DFT results

Task: estimate the r2SCAN+rVV10 result for the (001) facet of AgHg2BSe4 [No. 121].
Answer: γ_surf 0.31 J m⁻²

Task: estimate the HSE06 hybrid DFT result for K5CoO2Se [No. 123].
Answer: theoretical bandgap energy 2.31 eV

Q: What does r2SCAN+rVV10 give for GaAlSb2 [R3m]?
A: The largest eigenvalue of κ_lat (r2SCAN, phonon BTE, T = 300 K) is 41.18 W m-1 K-1.

Q: What does r2SCAN meta-GGA give for the (210) facet of Zr5Al3 [No. 140]?
A: The γ_surf is 1.88 J m⁻².

Q: What does r2SCAN meta-GGA give for chalcopyrite-type CuPN2?
A: The theoretical density is 5.33 g/cm³, the energy relative to competing phases is 11 meV/atom and the cohesive energy (E_coh) is 4.48 eV atom⁻¹.

Task: estimate the r2SCAN meta-GGA result for scheelite-type strontium molybdate.
Answer: ion-clamped dielectric constant (r²SCAN) 3.46

Task: estimate the r2SCAN meta-GGA result for CsCu2TaSe4 [Ama2].
Answer: bulk modulus K 21 GPa

Task: estimate the Boltzmann equation in r2SCAN, with Li's mass set to 1 result for Li2MnV(PO4)2 [No. 11] (temperature: 300, mass of: Li, mass: 1.0) (remark: without scattering by spins).
Answer: κl,b (300 K, BTE, r2SCAN, mass substitution on one element) 5.28 W m-1 K-1 and c-axis lattice thermal conductivity at 300 K from the Boltzmann transport equation in r2SCAN with the atomic mass of one element altered 3.85 W m-1 K-1

Q: What does r2SCAN+rVV10 give for SbTe2Se6 [P-1]?
A: The net spin moment is 0.00 μB per atom.

Task: estimate the Meep, on r2SCAN result for TmTe5 [Cmcm].
Answer: WGP ER (λ = 365 nm) 17.5 dB and wire-grid transmission for the passed polarisation at 365 nm 65 %

Q: What does r2SCAN meta-GGA give for ordered Hf0.75Ti0.25N [No. 221]?
A: The net spin moment is 0.00 μB per atom.

Q: What does BSE on r2SCAN give for Ho2CF2 [No. 164]?
A: The carbon K-edge XANES linear dichroic signal is 1.71 Mb and the BSE core-exciton binding energy of the first C K-edge peak is -2.5 eV.